When the (100) surface of LaOs2Si2 (I4/mmm) (8.4 Å film) is calculated with MACE-MPA-0 (machine-learned potential), the surface energy per unit area is 1.86 J/m2.